Simulation summary

Task: estimate the r2SCAN+rVV10 result for HgIn2Se4 (Fd-3m).
Answer: formation energy -0.57 eV/atom

Task: estimate the r2SCAN+rVV10 result for Bi2I3O4Tl3 (P4/mmm, No. 123).
Answer: formation energy -0.97 eV/atom

Task: estimate the r2SCAN+U result for Cl2CrFLi (C2/c, No. 15).
Answer: formation energy -1.98 eV/atom

Q: What does PBE give for KLaS4Si (P21/m, No. 11)?
A: The formation energy is -1.49 eV/atom.

Task: estimate the r²SCAN result for MnO5Sr4 (Pmn21, No. 31).
Answer: formation energy -2.74 eV/atom

Q: What does r2SCAN+U+rVV10 give for F8MnV (C2/m, No. 12)?
A: The formation energy is -2.65 eV/atom.

Q: What does r2SCANh give for AlHSiSr (P-3m1, No. 164)?
A: The formation energy is -0.52 eV/atom.

Q: What does r2SCAN+rVV10 give for gamma-cesium lead trichloride?
A: The formation energy is -1.83 eV/atom.

Q: What does r2SCAN+U give for Fe11O16 (P1, No. 1)?
A: The formation energy is -1.60 eV/atom.

Q: What does r2SCAN+rVV10 give for Li2CO3 (dilithium carbonate) (C2, No. 5)?
A: The formation energy is -2.02 eV/atom.
When Li2CO3 (C2/c) is measured, the formation enthalpy is -289.7 kcal/mol (298 K).

Q: What does r2SCAN+rVV10 give for CaPb2Br6 (R-3m)?
A: The formation energy is -1.44 eV/atom.

Task: estimate the r²SCAN result for B2BaO5Pd (C2, No. 5).
Answer: formation energy -2.30 eV/atom

Task: estimate the r²SCAN result for PtSbSi (P213, No. 198).
Answer: formation energy -0.39 eV/atom

Task: estimate the r2SCAN+U result for MnNi2O6Te (R3, No. 146).
Answer: formation energy -1.41 eV/atom

Task: estimate the r²SCAN result for Ba(BF4)2 (barium tetrafluoroborate) (C2/m, No. 12).
Answer: formation energy -3.50 eV/atom

Q: What does r²SCAN give for B2IrOs (P-6m2, No. 187)?
A: The formation energy is -0.22 eV/atom.

Q: What does r2SCAN+U+rVV10 give for O6Ti3V (C2, No. 5)?
A: The formation energy is -3.02 eV/atom.

Task: estimate the r2SCAN+U result for Mn2O6RuSc (R3, No. 146).
Answer: formation energy -2.23 eV/atom

Task: estimate the r²SCAN result for MnSe2Tl (R-3m, No. 166).
Answer: formation energy -0.67 eV/atom

Task: estimate the PBE result for Ir2S3 (iridium sesquisulfide) (Pbcn, No. 60) (NSP calculation).
Answer: formation energy -0.37 eV/atom
Measurements on Ir2S3 (Pbcn) find a formation enthalpy of -234 kJ/mol.

Q: What does r2SCAN+D4 give for IrTeCl (Pmn21)?
A: The formation energy is -0.31 eV/atom.

Q: What does r2SCAN+U+rVV10 give for Cl6CoNiTl2 (P21/m, No. 11)?
A: The formation energy is -1.10 eV/atom.

Task: estimate the r2SCAN+D4 result for NbI4 (niobium(IV) iodide) (C2/m, No. 12).
Answer: formation energy -0.58 eV/atom
Measurements on NbI4 (Cmc21) find a formation enthalpy of -260 kJ/mol, or -0.539 eV/atom.

Q: What does r2SCAN+rVV10 give for Co3I14Li6 (P-1, No. 2)?
A: The formation energy is -0.77 eV/atom.